Computed values

Hf2NbC2N (I4mm), on the lattice of Hf2ZrC2N; DFT (LDA); density of states within about 0.2 eV of the Fermi level: 0.306 states/eV per atom
Ca₂MgTeS₂ (C2/c, #15); DFT-HSE06; hole mass (harmonic mean over directions): 0.490 m_e; shear modulus (Hill average): 34.59 GPa; Young's modulus (Hill average): 85.36 GPa; highest zone-centre vibration of the computed cell: 312.0 cm⁻¹; Poisson's ratio (Hill average): 0.234; longitudinal speed of sound in a polycrystal: 5.449 km/s
Ca₈Cu₃Ag (P422, #89); PET-MAD-S 1.6 (machine-learned potential); volume: 29 Å³ per atom
ordered Sc₀.₅Ga₀.₅N (Cm, #8), -1% uniaxial strain along [010]; rVV10; calculated band gap: 1.9 eV
Nb₂ZnGa₅ (Cmmm, #65); PET-MAD-S 1.6 (machine-learned potential); formation energy: -0.3 eV per atom
MgMnCr₄Se₈ (F-43m, #216); DFT-HSE06; formation energy: -1.0 eV per atom
MgAgPdAu (Pmmm); DFT-HSE06 (remark: without LO-TO splitting); highest zone-center phonon: 236 cm⁻¹
L12 TiCo₃ (Pm-3m, #221), -1.5% biaxial strain in the (001) plane; AM05+SOC; magnetic moment: 0.7 μB per atom